Calculated properties

Calculations on an oxygen vacancy in α-BeO (net spin 1 μB at charge -3 and 0 μB at charge -4, in a metastable form at charge -3) with HISS (remark: one charge is never the lowest (negative U); the same atoms are lower as another defect; an unsure charge correction; such values missed their lab check) yield an E_rel (q = -3, from the q = -4 geometry) of 1.99 eV and an E_rel (q = -4, from the q = -3 geometry) of 1.44 eV.
Calculations on the etch step (*Ge)(*GeH)GeCl2 → the surface without it + GeCl2(g) (GeCl2 leaving; once the site has reacted with 1 HCl) on H-covered Ge(110) with one adatom bound to each topmost Ge (1.36 nm² cell) with rev-vdW-DF2//r2SCAN+rVV10 (remark: r2SCAN+rVV10 missed its lab check on desorption) yield a reaction energy (products separated) of 0.41 eV and a desorption energy E_des of the volatile product of 0.44 eV.